When an O atom (neighbours Zn at 1.98 Å (which has 4 O), In at 2.15 Å (5 O), In at 2.21 Å (6 O), In at 2.22 Å (5 O)) in amorphous InZnO_x (In/Zn = 2/1) (pristine, quenched model 8, 1 eV broadening, energies calibrated against the measured ZnO peak) is calculated with r2SCAN with half a core hole (remark: not checked against measurements; a learned potential made the glass), the peak cross-section of the O K-edge absorption (1st of 2 peaks) is 0.99 Mb and the peak cross-section of the O K-edge absorption (2nd of 2 peaks) is 1.17 Mb.